First-principles data

We ran transition-state theory on rev-vdW-DF2//r2SCAN+rVV10 on tetrakis(ethylmethylamido)hafnium adsorbed on a full inhibitor layer of (dimethylamino)trimethylsilane (bound by SiMe3(NMe2) + H* → SiC3H9* + C2H7N; 2.8 per nm²), less one molecule per cell, on a-SiO2 (4.1 OH/nm²) (supercell area 1.45 nm², p_gas = 10 Pa) (remark: not checked against measurements; one patch of a glass that a learned potential made; the slab has a lower form; with estimated vibrations) and found that its log10 of the equilibrium fractional coverage by the intact molecule, ignoring reactions (250 °C) is -10.2. We ran r2SCAN on a Zn atom (bonded to 4 O at 1.98 to 2.06 Å) in amorphous In-Zn-O with In:Zn = 1:2 (no defects, quench #1) (remark: such values missed their lab check; a learned potential made the glass) and found that its quadrupole coupling C_Q of ⁶⁷Zn is 18.4 MHz and its field-gradient asymmetry η is 0.82. When the reaction CH3CH(CH3)OH* → CH3CH(CH3)O* + H* on Ru(0001) precovered with 1.9 (EtCp) per nm² (1.59 nm² cell) is calculated with r2SCAN+rVV10//rev-vdW-DF2 (remark: the same calculation in rev-vdW-DF2 missed its lab check on clean surfaces' barriers), the activation barrier from the adsorbed reactant is 0.51 eV. When an O atom (neighbours Ga at 1.87 Å (which has 4 O), Zn at 2.09 Å (3 O), In at 2.09 Å (6 O); 3.26 Å from the defect) at an O vacancy (charge 0; the missing O was bonded to 2 Ga and 1 Zn; nearest metals Ga at 2.3 Å, Zn at 2.7 Å, Ga at 3.1 Å, Ga at 3.2 Å and Zn at 3.5 Å) in a-InGaZnO4 is calculated with r2SCAN with half a core hole (remark: such values missed their lab check; a learned potential made the glass; includes a lasting rearrangement of the glass), the shift of the onset of the O K-edge absorption (relative to the same atom without the defect) is -0.81 eV and the shift of the centroid of the O K-edge absorption (relative to the same atom without the defect) is -0.18 eV. We ran rev-vdW-DF2//r2SCAN+rVV10 on the reaction N-SiH(NMe2)2* + NH2 → N-Si(NMe2)2* + NH3 (hydrogen abstraction by a radical; following N-H* + SiH(NMe2)3 → N-SiH(NMe2)2* + HNMe2; the grafted Si is bonded to one NH of the surface) on (0001) surface of β-Si3N4 covered with NH2 (6.0 nm⁻²) and NH (6.0 nm⁻²) (periodic cell with a 1.50 nm² cross section) (remark: not checked against measurements; no saddle was found) and found that its overall barrier (largest rise from any state to a later one, desorption included) is 0.27 eV. When a Si–N defect pair (Si_{Hf}–N_{O}) in monoclinic HfO2 (P21/c) (charge 0, spin 1/2, on the O site with 4 Hf at a mean 2.20 Å, about C1 symmetry, nucleus: Si with 3 O at 1.65 to 1.71 Å and 1 N at 1.77 Å, part of the defect, 1.77 Å from the atom with the most spin) is calculated with DD-PBE0 on HSE06 geometries (remark: this charge is never the stable one), the net spin on the atom (in its Voronoi cell) is -0.004 electrons. We ran LDA on La-doped wurtzite Al0.75Sc0.25N with La on 8.33% of cation sites ((0001) film, -1% epitaxial strain, one Al32Sc12La4N48 SQS supercell) (remark: not checked against measurements) and found that its lattice constant a is 3.239 Å and its lattice constant c is 5.082 Å. We ran ωB97M-V/SMD//B3LYP-D4 on the fifth transition state in the aqueous cleavage of the Si-N bond of Si(NH2)3-NHSiH3 (a cluster model of silicon nitride) by H3PO4 (3 further explicit waters, etchant at 1 mol/L, associative path; at this point: Si-N breaks) and found that its Si-N Wiberg bond order (bond to the leaving group) is 0.09, its intrinsic atomic orbital charge on the central Si is 1.81 e and its intrinsic atomic orbital charge on the leaving N is -1.01 e. When Fe substituting for Al in α-Al2O3 (most stable geometry for each charge state) is calculated with HSE06 (remark: the supercell may bias an open shell's anisotropy; not checked against measurements), the lowest principal value of the elastic dipole (positive if it expands the crystal) (charge +1, Fermi level at the valence band top) is -3.1 eV, the middle principal value of the elastic dipole (positive if it expands the crystal) (charge +1, Fermi level at the valence band top) is -1.2 eV and the highest principal value of the elastic dipole (positive if it expands the crystal) (charge +1, Fermi level at the valence band top) is 6.2 eV. When one impact of a neutral 5 eV Cl atom on p(2×2) asymmetric-dimer model of clean Si(100) (at normal incidence, aiming point 0.1 Å from the highest Si atom, line of incidence 0.10 Å from surface Si and 1.82 Å from Si at a depth of 1.4 Å, substrate at 0 K) is calculated with PBEsol on r2SCAN geometries (remark: not checked against measurements; one trajectory, not a mean), the lasting energy change (of the relaxed slab holding the Cl and whatever left it, at rest, over the untouched slab and the free projectile) is -3.92 eV. We ran r2SCAN on O replacing Te at the coherent twin interface with (111) twin plane in cadmium telluride (CdTe) (F-43m) (rotation twin, q = 0) and found that its Bader charge of O (on the site nearest the fault plane) is -1.20 e, its distance from O to its nearest atom (on the site nearest the fault plane) is 2.282 Å, its Bader charge of O (far from the fault) is -1.19 e, its distance from O to its nearest atom (far from the fault) is 2.279 Å and its relaxation volume (far from the fault) is -53.2 Å³. We ran ωB97M-V//ωB97X-D3(BJ) on the gas-phase dissociative ionization e⁻ + BCl(OEt) → B(OEt)⁺ + Cl + 2 e⁻ (remark: not checked against measurements) and found that its thermochemical threshold energy at 0 K is 11.88 eV. When the Si-terminated NbSi2(10-12) surface with one Si atom at 4.1 Å depth replaced by Zn is calculated with BEEF-vdW on rescaled rev-vdW-DF2 geometries (remark: the same calculation in rev-vdW-DF2 missed its lab check on pure metals), the substitution energy (Zn taken from solid Zn, Si returned to solid Si) is 1.20 eV. We ran harmonic transition-state theory on RPBE//rev-vdW-DF2 on the surface reaction MoCl5_ads → MoCl4_ads + Cl_ads on Mo(110) with 8.0 × 10¹⁴ cm⁻² of preadsorbed Cl (simulation cell of 1.12 nm² in the surface plane) (remark: the layer rearranges into a higher form than its reference, and a lower one may exist; an adsorbed state may be short-lived; the barrier may be too high, as the path starts above the reactants' lowest state; the barrier may be too low, as DFT didn't follow the whole path) and found that its log10 of the backward rate constant in s⁻¹ (300 °C, per site at unit coverages) is 13.1.